Relaxed structures from a DFT study of the etch step (*O)3Si(OH) + HF(g) + H2O(g) → (*O)2SiF(OH) + *OH + H2O(g) (HF breaking the Si-O back bond, with H2O as the proton's relay) on amorphous SiO2 with 1.4 free OH per nm²

They can include metastable forms, forms that only their symmetry keeps from distorting, and reference structures, such as a clean host or a free molecule. Many lattices were held, and may come from another functional. Learned potentials proposed many of the starting structures, and made any amorphous part.

A slab (1 F, 11 H, 59 O and 29 Si atoms), relaxed in r2SCAN+rVV10 with the first 34 atoms held:
100
Lattice="12.0481 0 0 -0.1842 12.0409 0 0 0 27.5" pbc="T T F"
H 6.495 8.504 6
H 1.397 2.37 6.221
H 5.891 4.253 6.189
H 11.44 11.547 6.235
O 0.269 11.591 6.618
O 0.771 2.226 6.933
O 8.161 3.645 7.092
H 10.633 4.226 7.212
Si 6.606 3.958 7.436
Si 6.571 8.685 7.449
Si 0.771 0.764 7.654
O 7.192 10.182 7.743
H 2.94 4.14 7.884
Si 9.444 3.98 8.027
O 5.941 2.668 8.148
O 7.549 7.546 8.092
O 5.076 8.57 8.086
O 2.237 0.405 8.21
O 6.488 5.182 8.481
O 9.145 0.083 8.704
O 11.695 0.874 8.784
O 9.067 5.368 8.81
O 3.884 10.753 8.875
O 9.703 2.679 8.951
Si 7.654 6.183 8.968
Si 7.948 10.878 9
Si 3.326 0.06 9.347
Si 10.2 1.178 9.301
Si 4.285 9.267 9.312
O 8.806 9.659 9.647
O 2.968 8.441 9.835
O 6.863 11.426 10.101
O 5.329 9.28 10.562
O 2.308 11.819 10.685
Si 3.076 4.284 9.359
O 3.159 5.878 9.513
O 4.48 1.133 9.64
Si 5.382 2.453 9.633
O 4.44 3.691 10.035
O 1.848 3.617 10.195
O 7.359 6.407 10.543
O 6.706 2.355 10.57
Si 2.873 7.027 10.588
O 10.382 1.059 10.877
O 1.399 6.744 11.204
Si 9.107 9.49 11.259
O 9.153 3.206 11.588
O 10.547 10.105 11.616
O 11.82 3.185 11.715
Si 1.389 3.318 11.732
O 4.083 7.115 11.674
Si 7.04 11.57 11.705
Si 7.728 2.486 11.787
O 8.991 7.969 11.781
Si 10.5 2.303 11.918
Si 7.691 7.012 12.007
Si 5.013 8.429 11.962
O 7.956 10.31 12.083
Si 1.985 0.277 12.154
O 8.158 0.876 12.195
O 2.054 1.918 12.237
O 0.258 11.894 12.426
O 6.426 7.893 12.527
O 5.727 11.903 12.589
O 1.763 4.62 12.662
Si 1.158 6.153 12.705
Si 11.255 10.761 12.93
O 6.984 3.091 13.047
O 4.226 9.407 12.961
O 7.994 5.878 13.118
O 10.368 1.635 13.349
O 11.683 6.074 13.268
O 2.738 11.616 13.267
O 1.85 7.331 13.609
O 0.095 9.583 13.599
Si 9.149 0.582 13.914
O 10.027 11.326 13.887
Si 3.516 10.396 14.026
Si 6.134 0.072 14.252
Si 1.094 8.566 14.39
O 7.542 11.666 14.385
Si 7.303 2.72 14.608
Si 8.194 5.691 14.734
O 6.067 1.617 14.85
O 4.747 11.17 14.844
O 8.626 1.837 14.892
Si 11.365 6.267 14.881
O 2.366 9.532 14.851
O 9.768 5.99 15.064
O 7.609 4.21 15.212
O -0.002 7.718 15.312
H 6.474 7.03 15.461
F 5.222 8.341 15.524
H 7.603 10.181 15.474
O 7.42 6.826 15.575
O 0.123 5.181 15.773
H 5.977 8.936 15.776
H 11.789 4.305 15.865
H 7.821 8.727 16.017
O 7.286 9.529 16.128

A slab (1 F, 11 H, 59 O and 29 Si atoms), relaxed in r2SCAN+rVV10 with the first 34 atoms held:
100
Lattice="12.0481 0 0 -0.1842 12.0409 0 0 0 27.5" pbc="T T F"
H 6.495 8.504 6
H 1.397 2.37 6.221
H 5.891 4.253 6.189
H 11.44 11.547 6.235
O 0.269 11.591 6.618
O 0.771 2.226 6.933
O 8.161 3.645 7.092
H 10.633 4.226 7.212
Si 6.606 3.958 7.436
Si 6.571 8.685 7.449
Si 0.771 0.764 7.654
O 7.192 10.182 7.743
H 2.94 4.14 7.884
Si 9.444 3.98 8.027
O 5.941 2.668 8.148
O 7.549 7.546 8.092
O 5.076 8.57 8.086
O 2.237 0.405 8.21
O 6.488 5.182 8.481
O 9.145 0.083 8.704
O 11.695 0.874 8.784
O 9.067 5.368 8.81
O 3.884 10.753 8.875
O 9.703 2.679 8.951
Si 7.654 6.183 8.968
Si 7.948 10.878 9
Si 3.326 0.06 9.347
Si 10.2 1.178 9.301
Si 4.285 9.267 9.312
O 8.806 9.659 9.647
O 2.968 8.441 9.835
O 6.863 11.426 10.101
O 5.329 9.28 10.562
O 2.308 11.819 10.685
Si 3.065 4.284 9.36
O 3.136 5.878 9.523
O 4.478 1.136 9.643
Si 5.38 2.458 9.634
O 4.43 3.693 10.031
O 1.837 3.619 10.2
O 7.369 6.405 10.545
O 6.7 2.373 10.573
Si 2.87 7.032 10.597
O 10.386 1.053 10.875
O 1.399 6.766 11.233
Si 9.115 9.485 11.255
O 9.15 3.198 11.604
O 10.561 10.102 11.608
O 11.814 3.174 11.729
Si 1.381 3.318 11.737
O 4.085 7.116 11.675
Si 7.048 11.566 11.707
Si 7.72 2.483 11.795
O 9.006 7.965 11.777
Si 10.493 2.29 11.923
Si 7.704 7.004 12.013
Si 5.027 8.424 11.96
O 7.979 10.314 12.079
Si 2 0.286 12.152
O 8.154 0.876 12.174
O 2.063 1.924 12.241
O 0.275 11.898 12.42
O 6.441 7.898 12.513
O 5.744 11.866 12.613
O 1.743 4.621 12.67
Si 1.148 6.154 12.723
Si 11.278 10.762 12.908
O 4.244 9.378 12.993
O 6.975 3.07 13.061
O 8.008 5.877 13.124
O 10.376 1.593 13.342
O 11.669 6.098 13.281
O 2.755 11.617 13.262
O 0.113 9.586 13.595
O 1.847 7.312 13.652
Si 9.151 0.567 13.935
O 10.066 11.305 13.909
Si 3.537 10.408 14.023
Si 6.181 0.034 14.279
Si 1.11 8.574 14.392
O 7.59 11.656 14.378
Si 7.319 2.708 14.622
Si 8.135 5.714 14.76
O 6.1 1.582 14.873
O 8.654 1.836 14.9
Si 11.318 6.293 14.884
O 2.384 9.534 14.853
O 4.768 11.144 14.858
O 9.719 6.089 15.083
O 7.642 4.192 15.212
O -0.031 7.759 15.319
H 10.006 10.219 15.388
O 7.156 6.686 15.548
O 0.069 5.218 15.792
H 11.712 4.361 15.943
H 7.397 7.563 15.916
H 10.675 8.977 16.036
O 10.03 9.685 16.203
H 8.657 9.262 16.474
F 7.716 8.996 16.609

A slab (1 F, 11 H, 59 O and 29 Si atoms), relaxed in r2SCAN+rVV10 with the first 34 atoms held:
100
Lattice="12.0481 0 0 -0.1842 12.0409 0 0 0 27.5" pbc="T T F"
H 6.495 8.504 6
H 1.397 2.37 6.221
H 5.891 4.253 6.189
H 11.44 11.547 6.235
O 0.269 11.591 6.618
O 0.771 2.226 6.933
O 8.161 3.645 7.092
H 10.633 4.226 7.212
Si 6.606 3.958 7.436
Si 6.571 8.685 7.449
Si 0.771 0.764 7.654
O 7.192 10.182 7.743
H 2.94 4.14 7.884
Si 9.444 3.98 8.027
O 5.941 2.668 8.148
O 7.549 7.546 8.092
O 5.076 8.57 8.086
O 2.237 0.405 8.21
O 6.488 5.182 8.481
O 9.145 0.083 8.704
O 11.695 0.874 8.784
O 9.067 5.368 8.81
O 3.884 10.753 8.875
O 9.703 2.679 8.951
Si 7.654 6.183 8.968
Si 7.948 10.878 9
Si 3.326 0.06 9.347
Si 10.2 1.178 9.301
Si 4.285 9.267 9.312
O 8.806 9.659 9.647
O 2.968 8.441 9.835
O 6.863 11.426 10.101
O 5.329 9.28 10.562
O 2.308 11.819 10.685
Si 2.979 4.292 9.355
O 3.059 5.885 9.523
Si 5.343 2.506 9.636
O 4.484 1.143 9.653
O 4.337 3.7 10.007
O 1.747 3.637 10.208
O 6.596 2.645 10.648
O 7.397 6.402 10.554
Si 2.866 7.041 10.605
O 10.47 1.077 10.869
O 1.411 6.804 11.289
Si 9.112 9.523 11.277
O 9.174 3.245 11.547
O 4.098 7.119 11.667
O 10.53 10.164 11.722
Si 7.075 11.621 11.682
Si 7.738 2.514 11.761
Si 1.374 3.316 11.767
O 9.023 7.991 11.783
O 8.123 0.936 11.852
Si 10.461 2.295 11.925
O 11.815 3.16 11.886
Si 7.738 7.012 12.017
Si 5.053 8.42 11.955
O 7.959 10.336 12.084
Si 2.034 0.29 12.164
O 2.099 1.93 12.234
O 6.457 7.879 12.514
O 0.319 11.907 12.5
O 5.797 11.921 12.646
O 1.8 4.621 12.683
Si 1.226 6.159 12.767
O 4.304 9.386 13.004
Si 11.339 10.754 13.007
O 8.056 5.897 13.149
O 7.218 2.96 13.197
O 10.223 1.581 13.334
O 2.829 11.639 13.26
O 11.768 6.087 13.376
O 0.228 9.539 13.546
O 1.958 7.289 13.71
Si 3.62 10.437 14.023
O 10.268 11.317 14.148
Si 9.34 0.512 14.231
Si 6.271 0.074 14.282
O 7.704 11.706 14.313
Si 1.213 8.583 14.411
Si 7.549 2.64 14.76
Si 8.245 5.696 14.764
O 2.475 9.56 14.871
O 4.86 11.169 14.867
O 6.267 1.567 14.999
Si 11.395 6.362 14.95
O 9.811 6.106 15.114
O 8.832 1.732 15.251
O 7.856 4.161 15.277
O 0.106 7.784 15.375
O 7.274 6.729 15.522
O -0.021 5.221 15.956
H 0.88 5.37 16.257
H 7.39 6.7 16.488
H 10.752 4.641 17.155
O 10.036 4.424 17.783
H 8.925 5.451 17.921
F 8.202 6.098 18.011
H 10.462 4.173 18.607

A slab (1 F, 9 H, 58 O and 29 Si atoms), relaxed in r2SCAN+rVV10 with the first 34 atoms held:
97
Lattice="12.0481 0 0 -0.1842 12.0409 0 0 0 27.5" pbc="T T F"
H 6.495 8.504 6
H 1.397 2.37 6.221
H 5.891 4.253 6.189
H 11.44 11.547 6.235
O 0.269 11.591 6.618
O 0.771 2.226 6.933
O 8.161 3.645 7.092
H 10.633 4.226 7.212
Si 6.606 3.958 7.436
Si 6.571 8.685 7.449
Si 0.771 0.764 7.654
O 7.192 10.182 7.743
H 2.94 4.14 7.884
Si 9.444 3.98 8.027
O 5.941 2.668 8.148
O 7.549 7.546 8.092
O 5.076 8.57 8.086
O 2.237 0.405 8.21
O 6.488 5.182 8.481
O 9.145 0.083 8.704
O 11.695 0.874 8.784
O 9.067 5.368 8.81
O 3.884 10.753 8.875
O 9.703 2.679 8.951
Si 7.654 6.183 8.968
Si 7.948 10.878 9
Si 3.326 0.06 9.347
Si 10.2 1.178 9.301
Si 4.285 9.267 9.312
O 8.806 9.659 9.647
O 2.968 8.441 9.835
O 6.863 11.426 10.101
O 5.329 9.28 10.562
O 2.308 11.819 10.685
Si 2.929 4.265 9.357
O 2.952 5.866 9.484
O 4.485 1.149 9.653
Si 5.342 2.522 9.662
O 4.311 3.712 9.995
O 1.71 3.586 10.224
O 7.355 6.453 10.53
Si 2.859 7.019 10.582
O 6.518 2.663 10.789
O 10.328 1.034 10.883
Si 9.235 9.543 11.226
O 1.438 6.808 11.336
O 4.177 7.015 11.549
O 10.685 10.103 11.637
O 9.066 3.171 11.719
O 9.067 8.019 11.715
Si 7.077 11.538 11.681
Si 1.313 3.257 11.784
O 11.75 3.042 11.914
Si 7.751 7.109 11.941
Si 5.026 8.369 11.905
Si 10.368 2.203 12.007
Si 7.594 2.527 11.998
O 8.154 10.409 12.044
O 7.897 0.925 12.104
Si 2.067 0.254 12.192
O 2.088 1.897 12.26
O 6.466 7.938 12.514
O 5.777 11.452 12.626
O 0.364 11.852 12.554
O 1.715 4.576 12.686
Si 1.237 6.143 12.809
O 4.098 9.208 12.906
O 8.132 6 13.044
Si 11.402 10.659 12.998
O 2.892 11.585 13.264
O 10.175 1.407 13.381
O 11.787 6.171 13.438
O 7.129 2.994 13.474
O 0.289 9.432 13.508
O 2.027 7.229 13.751
Si 3.587 10.292 13.989
O 10.265 11.143 14.105
Si 9.268 0.289 14.217
Si 6.094 11.638 14.245
Si 1.281 8.534 14.435
O 7.711 11.333 14.362
Si 8.647 5.841 14.555
F 9.26 4.386 14.728
O 6.056 1.078 14.829
Si 7.209 2.231 14.946
O 2.478 9.525 14.921
O 4.901 10.715 14.872
Si 11.422 6.552 15.004
O 9.821 6.867 14.965
O 8.636 1.453 15.224
H 6.677 6.496 15.44
O 0.254 7.836 15.497
O 7.408 5.894 15.604
H 11.3 4.521 15.927
O 11.783 5.347 16.015
O 6.834 3.216 16.143
H 6.971 4.172 16.064

A slab (1 F, 9 H, 58 O and 29 Si atoms), relaxed in r2SCAN+rVV10 with the first 34 atoms held:
97
Lattice="12.0481 0 0 -0.1842 12.0409 0 0 0 27.5" pbc="T T F"
H 6.495 8.504 6
H 1.397 2.37 6.221
H 5.891 4.253 6.189
H 11.44 11.547 6.236
O 0.269 11.59 6.618
O 0.771 2.226 6.933
O 8.161 3.645 7.092
H 10.634 4.226 7.212
Si 6.606 3.958 7.436
Si 6.571 8.685 7.449
Si 0.771 0.764 7.654
O 7.192 10.182 7.744
H 2.94 4.14 7.884
Si 9.444 3.98 8.027
O 5.941 2.668 8.148
O 7.549 7.546 8.092
O 5.076 8.57 8.086
O 2.237 0.405 8.21
O 6.488 5.182 8.481
O 9.145 0.083 8.704
O 11.695 0.874 8.784
O 9.067 5.368 8.81
O 3.884 10.753 8.875
O 9.703 2.679 8.951
Si 7.654 6.183 8.968
Si 7.948 10.878 9
Si 3.326 0.06 9.346
Si 10.2 1.178 9.301
Si 4.285 9.267 9.312
O 8.806 9.659 9.647
O 2.968 8.441 9.835
O 6.863 11.426 10.101
O 5.329 9.28 10.562
O 2.308 11.819 10.685
Si 2.922 4.266 9.357
O 2.946 5.866 9.481
O 4.486 1.15 9.656
Si 5.336 2.527 9.66
O 4.304 3.712 9.995
O 1.705 3.583 10.224
O 7.364 6.45 10.53
Si 2.863 7.019 10.582
O 6.511 2.679 10.79
O 10.323 1.031 10.884
Si 9.24 9.538 11.225
O 1.444 6.805 11.338
O 4.183 7.012 11.545
O 10.693 10.096 11.634
O 9.067 3.171 11.718
O 9.068 8.019 11.718
Si 7.083 11.537 11.677
Si 1.314 3.253 11.786
O 11.751 3.03 11.923
Si 5.034 8.364 11.905
Si 10.366 2.199 12.008
Si 7.593 2.536 11.987
Si 7.756 7.099 11.952
O 8.178 10.431 12.044
O 7.876 0.934 12.106
Si 2.071 0.25 12.193
O 2.091 1.893 12.262
O 6.477 7.949 12.5
O 5.786 11.432 12.626
O 0.367 11.85 12.557
O 1.716 4.571 12.687
Si 1.24 6.14 12.809
O 4.099 9.206 12.902
O 8.139 5.986 13.043
Si 11.414 10.646 12.993
O 2.895 11.581 13.267
O 10.157 1.398 13.38
O 11.79 6.174 13.43
O 7.135 3 13.476
O 0.303 9.424 13.501
O 2.034 7.221 13.754
Si 3.586 10.281 13.988
O 10.28 11.132 14.11
Si 9.281 0.265 14.218
Si 6.097 11.615 14.241
Si 1.287 8.522 14.436
O 7.717 11.329 14.368
Si 8.638 5.84 14.572
F 9.316 4.39 14.663
O 6.068 1.068 14.821
Si 7.236 2.201 14.905
O 9.815 6.892 14.939
O 2.478 9.521 14.924
O 4.897 10.717 14.876
Si 11.404 6.561 14.991
O 8.649 1.437 15.245
O 0.252 7.833 15.494
O 7.45 5.971 15.637
H 6.98 5.144 15.829
H 11.265 4.529 15.868
O 11.753 5.347 16.003
O 6.884 3.293 16.055
H 7.045 3.035 16.966

A slab (1 F, 11 H, 59 O and 29 Si atoms), relaxed in r2SCAN+rVV10 with the first 34 atoms held:
100
Lattice="12.0481 0 0 -0.1842 12.0409 0 0 0 27.5" pbc="T T F"
H 6.495 8.504 6
H 1.397 2.37 6.221
H 5.891 4.253 6.189
H 11.44 11.547 6.235
O 0.269 11.591 6.618
O 0.771 2.226 6.933
O 8.161 3.645 7.092
H 10.633 4.226 7.212
Si 6.606 3.958 7.436
Si 6.571 8.685 7.449
Si 0.771 0.764 7.654
O 7.192 10.182 7.743
H 2.94 4.14 7.884
Si 9.444 3.98 8.027
O 5.941 2.668 8.148
O 7.549 7.546 8.092
O 5.076 8.57 8.086
O 2.237 0.405 8.21
O 6.488 5.182 8.481
O 9.145 0.083 8.704
O 11.695 0.874 8.784
O 9.067 5.368 8.81
O 3.884 10.753 8.875
O 9.703 2.679 8.951
Si 7.654 6.183 8.968
Si 7.948 10.878 9
Si 3.326 0.06 9.347
Si 10.2 1.178 9.301
Si 4.285 9.267 9.312
O 8.806 9.659 9.647
O 2.968 8.441 9.835
O 6.863 11.426 10.101
O 5.329 9.28 10.562
O 2.308 11.819 10.685
Si 2.973 4.299 9.356
O 3.049 5.892 9.533
Si 5.336 2.512 9.634
O 4.482 1.145 9.653
O 4.332 3.707 10.002
O 1.747 3.651 10.219
O 7.404 6.4 10.557
Si 2.862 7.048 10.616
O 6.577 2.659 10.657
O 10.446 1.06 10.864
O 1.414 6.824 11.316
Si 9.118 9.529 11.277
O 9.166 3.223 11.519
O 4.101 7.124 11.673
O 10.533 10.17 11.728
Si 7.067 11.617 11.681
Si 7.73 2.519 11.755
Si 1.362 3.315 11.771
O 9.029 7.997 11.784
O 8.086 0.94 11.861
Si 10.443 2.278 11.931
O 11.817 3.102 11.851
Si 7.761 7 12.02
Si 5.066 8.417 11.955
O 7.961 10.339 12.086
Si 2.04 0.299 12.165
O 2.116 1.94 12.237
O 6.463 7.85 12.525
O 0.327 11.916 12.515
O 1.737 4.629 12.704
O 5.797 11.899 12.66
Si 1.206 6.184 12.795
O 4.335 9.383 13.021
Si 11.357 10.748 13.01
O 8.111 5.882 13.146
O 7.237 2.99 13.198
O 10.207 1.457 13.287
O 2.85 11.646 13.251
O 11.747 6.206 13.398
O 0.275 9.537 13.503
O 1.978 7.288 13.746
F 10.272 3.955 13.958
Si 3.638 10.449 14.02
Si 9.351 0.446 14.233
O 10.285 11.253 14.188
Si 6.283 0.065 14.288
O 7.708 11.671 14.337
Si 1.239 8.605 14.415
Si 7.581 2.642 14.745
H 10.703 3.398 14.667
Si 8.312 5.686 14.766
O 2.5 9.579 14.877
O 4.869 11.175 14.884
O 6.3 1.567 14.989
Si 11.384 6.46 14.977
O 8.855 1.706 15.245
O 9.791 6.28 15.189
O 7.864 4.16 15.312
O 0.12 7.87 15.407
H 6.387 6.55 15.483
O 7.33 6.707 15.564
O 11.336 2.803 15.833
O 0.047 5.353 15.977
H 11.667 3.647 16.203
H 10.549 2.548 16.332
H 0.849 5.678 16.396

A slab (1 F, 11 H, 59 O and 29 Si atoms), relaxed in r2SCAN+rVV10 with the first 34 atoms held:
100
Lattice="12.0481 0 0 -0.1842 12.0409 0 0 0 27.5" pbc="T T F"
H 6.495 8.504 6
H 1.397 2.37 6.221
H 5.891 4.253 6.189
H 11.44 11.547 6.235
O 0.269 11.591 6.618
O 0.771 2.226 6.933
O 8.161 3.645 7.092
H 10.633 4.226 7.212
Si 6.606 3.958 7.436
Si 6.571 8.685 7.449
Si 0.771 0.764 7.654
O 7.192 10.182 7.743
H 2.94 4.14 7.884
Si 9.444 3.98 8.027
O 5.941 2.668 8.148
O 7.549 7.546 8.092
O 5.076 8.57 8.086
O 2.237 0.405 8.21
O 6.488 5.182 8.481
O 9.145 0.083 8.704
O 11.695 0.874 8.784
O 9.067 5.368 8.81
O 3.884 10.753 8.875
O 9.703 2.679 8.951
Si 7.654 6.183 8.968
Si 7.948 10.878 9
Si 3.326 0.06 9.347
Si 10.2 1.178 9.301
Si 4.285 9.267 9.312
O 8.806 9.659 9.647
O 2.968 8.441 9.835
O 6.863 11.426 10.101
O 5.329 9.28 10.562
O 2.308 11.819 10.685
Si 2.959 4.297 9.359
O 3.032 5.889 9.532
Si 5.334 2.514 9.637
O 4.481 1.146 9.651
O 4.318 3.702 10.003
O 1.726 3.657 10.228
O 7.396 6.417 10.548
Si 2.866 7.048 10.617
O 6.56 2.653 10.682
O 10.481 1.082 10.868
O 1.421 6.828 11.331
Si 9.121 9.517 11.273
O 9.147 3.23 11.509
O 4.11 7.115 11.666
O 10.542 10.165 11.715
Si 7.079 11.61 11.678
O 8.116 0.927 11.835
Si 7.723 2.504 11.772
Si 1.353 3.333 11.786
O 9.038 7.99 11.776
Si 10.433 2.303 11.921
O 11.795 3.163 11.926
Si 7.764 6.993 12.024
Si 5.075 8.41 11.951
O 7.97 10.333 12.083
Si 2.046 0.305 12.163
O 2.093 1.946 12.239
O 6.474 7.866 12.517
O 0.334 11.916 12.509
O 1.769 4.636 12.717
O 5.806 11.902 12.654
Si 1.242 6.194 12.815
O 4.318 9.382 12.997
Si 11.364 10.746 12.992
O 8.121 5.863 13.103
O 7.246 2.905 13.238
O 2.864 11.663 13.249
O 10.179 1.56 13.321
O 11.803 6.18 13.466
O 0.274 9.539 13.514
O 2.009 7.317 13.747
F 9.7 4.275 14.032
Si 3.651 10.452 14.004
O 10.297 11.299 14.149
Si 9.35 0.47 14.225
Si 6.289 0.04 14.285
O 7.721 11.68 14.307
Si 1.27 8.631 14.418
Si 8.47 5.516 14.697
Si 7.537 2.593 14.81
H 10.471 3.609 14.797
O 2.513 9.611 14.881
O 4.884 11.144 14.876
O 6.277 1.507 15.038
Si 11.428 6.521 15.029
O 9.856 6.355 15.232
O 8.856 1.674 15.304
O 7.738 4.081 15.414
O 0.194 7.902 15.45
O 7.457 6.547 15.508
O 11.096 3.136 15.564
H 6.589 6.175 15.675
H 11.538 3.922 16.02
O 0.067 5.384 16.046
H 10.431 2.668 16.103
H 0.93 5.613 16.405

A slab (1 F, 11 H, 59 O and 29 Si atoms), relaxed in r2SCAN+rVV10 with the first 34 atoms held:
100
Lattice="12.0481 0 0 -0.1842 12.0409 0 0 0 27.5" pbc="T T F"
H 6.495 8.504 6
H 1.397 2.37 6.221
H 5.891 4.253 6.189
H 11.44 11.547 6.235
O 0.269 11.591 6.618
O 0.771 2.226 6.933
O 8.161 3.645 7.092
H 10.633 4.226 7.212
Si 6.606 3.958 7.436
Si 6.571 8.685 7.449
Si 0.771 0.764 7.654
O 7.192 10.182 7.743
H 2.94 4.14 7.884
Si 9.444 3.98 8.027
O 5.941 2.668 8.148
O 7.549 7.546 8.092
O 5.076 8.57 8.086
O 2.237 0.405 8.21
O 6.488 5.182 8.481
O 9.145 0.083 8.704
O 11.695 0.874 8.784
O 9.067 5.368 8.81
O 3.884 10.753 8.875
O 9.703 2.679 8.951
Si 7.654 6.183 8.968
Si 7.948 10.878 9
Si 3.326 0.06 9.347
Si 10.2 1.178 9.301
Si 4.285 9.267 9.312
O 8.806 9.659 9.647
O 2.968 8.441 9.835
O 6.863 11.426 10.101
O 5.329 9.28 10.562
O 2.308 11.819 10.685
Si 3.079 4.285 9.358
O 3.169 5.88 9.49
O 4.476 1.132 9.638
Si 5.384 2.448 9.634
O 4.436 3.682 10.038
O 1.843 3.646 10.211
O 7.347 6.416 10.536
O 6.7 2.319 10.577
Si 2.886 7.021 10.572
O 10.386 1.073 10.886
O 1.409 6.739 11.183
Si 9.112 9.452 11.252
O 9.108 3.19 11.584
O 10.558 10.075 11.6
O 11.793 3.216 11.727
Si 1.368 3.343 11.738
O 4.098 7.093 11.653
Si 7.039 11.527 11.706
Si 7.696 2.46 11.815
O 8.996 7.937 11.767
Si 10.471 2.333 11.905
Si 5.025 8.409 11.948
Si 7.688 6.981 12.027
Si 1.98 0.287 12.146
O 7.973 10.286 12.073
O 8.174 0.838 12.219
O 2.02 1.932 12.241
O 0.259 11.89 12.419
O 6.433 7.905 12.517
O 5.724 11.841 12.588
O 1.714 4.639 12.692
Si 1.152 6.195 12.692
Si 11.257 10.746 12.905
O 4.2 9.365 12.95
O 6.925 2.989 13.078
O 7.943 5.836 13.103
O 11.679 6.204 13.247
O 2.747 11.63 13.256
O 10.369 1.667 13.367
O 1.89 7.356 13.585
O 0.114 9.583 13.588
O 10.035 11.343 13.842
Si 9.064 0.505 13.891
Si 3.518 10.395 13.99
Si 5.957 12.01 14.26
F 9.469 4.331 14.35
Si 1.14 8.593 14.375
O 7.537 11.583 14.366
H 10.911 2.331 14.528
Si 7.2 2.65 14.664
Si 8.336 5.527 14.699
Si 11.257 6.477 14.822
O 4.75 11.075 14.848
O 6.02 1.487 14.879
O 8.58 1.762 14.896
O 2.394 9.548 14.857
O 9.692 6.582 15.007
O 7.318 4.087 15.336
O 0.126 7.754 15.367
O 11.057 2.698 15.516
H 11.384 3.668 15.511
O 7.386 6.507 15.633
O 11.846 5.156 15.676
H 10.107 2.743 15.763
H 6.584 6.055 15.902
H 0.575 5.325 16.217

A slab (1 F, 11 H, 59 O and 29 Si atoms), relaxed in r2SCAN+rVV10 with the first 34 atoms held:
100
Lattice="12.0481 0 0 -0.1842 12.0409 0 0 0 27.5" pbc="T T F"
H 6.495 8.504 6
H 1.397 2.37 6.221
H 5.891 4.253 6.189
H 11.44 11.547 6.235
O 0.269 11.591 6.618
O 0.771 2.226 6.933
O 8.161 3.645 7.092
H 10.633 4.226 7.212
Si 6.606 3.958 7.436
Si 6.571 8.685 7.449
Si 0.771 0.764 7.654
O 7.192 10.182 7.743
H 2.94 4.14 7.884
Si 9.444 3.98 8.027
O 5.941 2.668 8.148
O 7.549 7.546 8.092
O 5.076 8.57 8.086
O 2.237 0.405 8.21
O 6.488 5.182 8.481
O 9.145 0.083 8.704
O 11.695 0.874 8.784
O 9.067 5.368 8.81
O 3.884 10.753 8.875
O 9.703 2.679 8.951
Si 7.654 6.183 8.968
Si 7.948 10.878 9
Si 3.326 0.06 9.347
Si 10.2 1.178 9.301
Si 4.285 9.267 9.312
O 8.806 9.659 9.647
O 2.968 8.441 9.835
O 6.863 11.426 10.101
O 5.329 9.28 10.562
O 2.308 11.819 10.685
Si 3.025 4.267 9.355
O 3.072 5.867 9.458
O 4.478 1.14 9.635
Si 5.377 2.47 9.66
O 4.397 3.697 10.02
O 1.795 3.607 10.213
O 7.324 6.452 10.52
Si 2.881 7.008 10.556
O 6.589 2.398 10.758
O 10.335 1.061 10.896
O 1.425 6.75 11.229
Si 9.192 9.48 11.219
O 4.154 7.022 11.572
O 10.645 10.074 11.557
O 9.033 3.157 11.675
Si 1.336 3.294 11.749
O 9.047 7.962 11.708
Si 7.052 11.482 11.7
O 11.757 3.15 11.79
Si 5.007 8.376 11.914
Si 10.403 2.292 11.955
Si 7.607 2.469 12.014
Si 7.706 7.075 11.96
O 8.074 10.31 12.044
Si 2.016 0.26 12.169
O 8.075 0.816 12.299
O 2.031 1.904 12.252
O 6.446 7.96 12.502
O 0.3 11.862 12.472
O 5.715 11.575 12.579
O 1.714 4.595 12.682
Si 1.192 6.155 12.722
O 4.054 9.244 12.871
Si 11.3 10.703 12.91
O 8.038 5.959 13.039
O 11.725 6.155 13.31
O 2.798 11.588 13.265
O 10.285 1.615 13.417
O 6.989 2.965 13.385
O 1.924 7.296 13.636
O 0.129 9.498 13.562
O 10.069 11.269 13.845
Si 9.034 0.37 13.948
Si 3.501 10.29 13.968
Si 5.975 11.696 14.241
F 9.36 4.344 14.416
Si 1.168 8.553 14.387
O 7.567 11.344 14.353
H 10.749 2.275 14.584
Si 8.541 5.732 14.567
O 5.925 1.129 14.825
O 4.796 10.75 14.841
Si 7.045 2.33 14.945
Si 11.316 6.518 14.86
O 9.745 6.807 14.897
O 2.379 9.519 14.881
O 8.521 1.522 15.03
O 0.181 7.755 15.429
O 10.881 2.632 15.59
H 11.143 3.602 15.602
O 7.443 5.666 15.673
O 11.69 5.182 15.772
H 9.939 2.571 15.875
H 7.104 4.623 15.909
O 6.85 3.365 16.073
H 0.214 5.34 16.53
